Calculated properties

Ca$_{3}$Ni$_{6}$GaB$_{2}$ (R-3m) by r2SCAN => bulk elastic modulus 109 GPa
V$_{2}$Mn$_{3}$CoSi$_{2}$ (R3m) by r2SCAN => bulk elastic modulus 271 GPa
Ta3Cr (P4/mmm) by r2SCAN => bulk elastic modulus 201 GPa
VFe$_{2}$Pd$_{6}$ (Fmmm) by r2SCAN => bulk elastic modulus 171 GPa
ZrIr$_{6}$Si$_{4}$ (P-6m2) by r2SCAN => bulk elastic modulus 274 GPa
Sc$_{2}$Co$_{2}$Si (C2/c) by r2SCAN => bulk elastic modulus 124 GPa
YHf$_{2}$N$_{3}$ (Immm) by r2SCAN => bulk elastic modulus 241 GPa
Hf$_{3}$NiRh$_{2}$Ga$_{3}$ (P-62m) by r2SCAN => bulk elastic modulus 168 GPa